DFT results

## TiRuIrGa (F-43m)
HSE06+SOC results
intrinsic σ/τ at room temperature: 0.00025 ×10¹⁸ per Ω m s
intrinsic σ/τ at 600 K: 0.10 ×10¹⁸ per Ω m s
intrinsic σ/τ at 900 K: 0.98 ×10¹⁸ per Ω m s

## Bi2Se3 (C2/m)
r2SCAN+SOC results
remark: The undoped crystal's own electrons and holes change the coefficient by 10 μV/K or more up to 10¹⁹ per cm³ at 600 K and up to 10²⁰ at 900 K, and the second set's often at heavier doping and lower temperature too. Those values, of which some even have their sign reversed, hang on the gap, and on giving electrons and holes the same relaxation time. r2SCAN usually makes a gap too narrow. HSE06 gives these bands a gap of 0.57 eV
σ3/τ (undoped, 300 K): 0.00079 ×10¹⁸ per Ω m s
σ3/τ (undoped, 600 K): 0.091 ×10¹⁸ per Ω m s
σ3/τ (undoped, 900 K): 0.56 ×10¹⁸ per Ω m s